Computed values

r²SCAN predicts that the F_O–F_O pair in sapphire (aluminum oxide) (charge state -2) (remark: the vacancy's electrons may be shared out unevenly) has a Q_Al (Bader, single atom at r = 2.6 Å from the defect centre) of 2.52 e, an average net Bader charge of 4 oxygen atoms at a distance of 3.2 Å from the defect centre of -1.67 e, a Q_Al (Bader, single atom at r = 3.2 Å from the defect centre) of 2.52 e, a Q_O (Bader, single atom at r = 3.5 Å from the defect centre) of -1.67 e, a Q_Al (Bader, single atom at r = 3.7 Å from the defect centre) of 1.28 e and a Q_Al (Bader, single atom at r = 4.1 Å from the defect centre) of 2.51 e.